Within transition-state theory on r2SCAN+rVV10, the reaction O-H* + Ru(EtCp)2 → O-Ru(EtCp)* + EtCpH (Ru(EtCp)2 = bis(ethylcyclopentadienyl)ruthenium) at a full inhibitor layer of (3-aminopropyl)triethoxysilane (bound by APTES + H* → SiC7H18NO2* + C2H6O; 1.4 per nm²) on amorphous SiO2 surface with an OH density of 4.1 nm⁻² (surface cell area 1.45 nm², p = 10 Pa) (remark: not checked against measurements; one patch of a glass that a learned potential made; the separated products may be too high; the slab has a lower form; with estimated vibrations) is found to have an Arrhenius activation energy for desorption of the gaseous product at 250 °C of 0.57 eV, a log10(ν_des / s⁻¹) of the gaseous product at 250 °C of 17.7 and a 250 °C desorption rate constant of the gaseous product, as log10(k/s⁻¹) of 12.2. The reaction OH* + iPrOH → OiPr* + H2O (iPrOH = isopropanol) on amorphous HfO2 surface with an OH density of 6.7 nm⁻² (surface cell area 1.19 nm², p = 10 Pa) was studied in transition-state theory on rev-vdW-DF2//r2SCAN+rVV10 (remark: not checked against measurements; one patch of a glass that a learned potential made), where its Arrhenius activation energy for desorption of the gaseous product at 250 °C equals 0.76 eV and its 250 °C desorption rate constant of the gaseous product, as log10(k/s⁻¹) equals 8.8. Within transition-state theory on ωB97M-V//r2SCAN+rVV10, the reaction N-H* + RuCpEt(CO)2 → N-RuEt(CO)2* + CpH (RuCpEt(CO)2 = dicarbonyl(cyclopentadienyl)(ethyl)ruthenium) on amorphous Si3N4 with 4.3 NH2 and 4.3 NH per nm² (1.16 nm² cell, gas at 10 Pa) (remark: not checked against measurements; its edge-sharing tetrahedra may be unusually reactive; one patch of a glass that a learned potential made; the slab has a lower form) is found to have an Arrhenius activation energy for desorption of the gaseous product at 250 °C of 0.65 eV and a 250 °C desorption rate constant of the gaseous product, as log10(k/s⁻¹) of 10.7. The reaction O-H* + SiMe2(nOct)(NMe2) → O-SiMe2(nOct)* + HNMe2 (SiMe2(nOct)(NMe2) = (dimethylamino)dimethyl(octyl)silane) on amorphous Al2O3 surface with an OH density of 7.2 nm⁻² (surface cell area 2.22 nm², p = 10 Pa) was studied in transition-state theory on rev-vdW-DF2//r2SCAN+rVV10 (remark: not checked against measurements; one patch of a glass that a learned potential made; the slab has a lower form), where its Arrhenius activation energy for desorption of the gaseous product at 250 °C equals 0.36 eV and its 250 °C desorption rate constant of the gaseous product, as log10(k/s⁻¹) equals 12.7.